* CdIn$_2$Br$_2$Cl$_2$ [C2/m, monoclinic]: r2SCAN+rVV10 shifted to the HSE06 gap photon energy at which the direct absorption coefficient reaches 1 μm⁻¹ 3.12 eV, calculated blueshift of the absorption onset from the bandgap 0.24 eV, photon energy at which the direct absorption coefficient reaches 10 μm⁻¹ 3.43 eV, direct absorption coefficient at 589 nm 0.00 per μm, η$_{max}$ of an ideal 0.5 μm thick solar cell (direct transitions only) 3.9 %